BaLaNi₂As₂ in P-3m1 was studied in DFT (r2SCAN), where its ħω_p equals 3.16 eV, its root-mean-square Fermi velocity equals 5.04 ×10⁵ m/s, its ρ0 × λ equals 25.5 ×10⁻¹⁶ Ω m², its min. plasma freq. equals 0.76 eV, its maximum plasma frequency equals 3.83 eV and its ρλ along the most favorable axis equals 17.4 ×10⁻¹⁶ Ω m². Within DFT (r2SCAN), NaLiReCl₆ in P-31c is found to have a Vzz at the Cl nucleus of 15.1 ×10²¹ V/m², an EFG asymmetry (Cl) of 0.26, a magnitude of CQ(Cl) of 29.8 MHz and a highest Cl NQR frequency of 15.1 MHz. BaAgB₃S₆ in Cc was studied in DFT (r2SCAN), where its energy spacing of the two uppermost valence bands equals 0.12 eV. BaPt₂P₂ in P4/nmm was studied in DFT (r2SCAN), where its bare conduction-electron plasma energy Ep equals 4.38 eV, its smallest eigenvalue of the unscreened plasma frequency tensor equals 1.83 eV, its lowest volume plasmon energy Ep equals 12.93 eV, its solar absorptivity of the opaque material equals 49 %, its T_vis of a 10 nm film equals 33 % and its width of the photon-energy range with hyperbolic dispersion equals 0.32 eV. Within DFT (r2SCAN), CaMgPtGa in Amm2 is found to have a ħω_p of 3.99 eV, a root-mean-square Fermi velocity of 5.90 ×10⁵ m/s, a ρ0 × λ of 19.0 ×10⁻¹⁶ Ω m², a min. plasma freq. of 3.14 eV, a maximum plasma frequency of 5.02 eV and a ρλ along the most favorable axis of 11.7 ×10⁻¹⁶ Ω m². C₁₈H₁₄F₂N₂Si in P-1 was studied in r²SCAN+rVV10 shifted to the HSE06 gap, where its n(0) equals 1.87, its ion-clamped dielectric constant equals 3.49, its refractive index at 589 nm equals 2.00, its zero-frequency electronic birefringence Δn(0) equals 0.506, its Δn(589 nm) equals 0.726 and its direct absorption edge (α = 1 μm⁻¹) equals 3.01 eV. Y2Pt2Al in C2/c was studied in DFT (r2SCAN), where its average Bader volume per Y atom equals 15.7 Å3, its average Bader volume per Pt atom equals 29.5 Å3 and its average Bader volume per Al atom equals 13.4 Å3. Within DFT (r2SCAN), TiMnCo2Rh2Al2 in P-4m2 is found to have a magnetic moment at the Ti site of -0.38 Bohr magnetons, a magnetic moment at the Mn site of 3.51 Bohr magnetons, a magnetic moment at the Co site of 1.15 Bohr magnetons and a magnetic moment at the Rh site of 0.14 Bohr magnetons. Within DFT (r2SCAN), LaAg₄ in I4/mmm is found to have a ħω_p of 4.87 eV, a root-mean-square Fermi velocity of 7.09 ×10⁵ m/s, a ρ0 × λ of 15.5 ×10⁻¹⁶ Ω m², a min. plasma freq. of 4.30 eV, a maximum plasma frequency of 5.13 eV and a ρλ along the most favorable axis of 14.3 ×10⁻¹⁶ Ω m². C₇H₇NO₄ in Pna2₁ was studied in hybrid DFT (HSE06), where its calculated energy band gap equals 3.1 eV. Within DFT (r2SCAN), NiGa₂ in I4/mmm is found to have a mean interband ε″ (800–2500 nm) of 20. Rb2Pb2Ti2O7 in P-3m1 was studied in r²SCAN shifted to the HSE06 gap+SOC, where its ordinary refractive index at 589 nm equals 2.02 and its nc(589 nm) equals 1.91.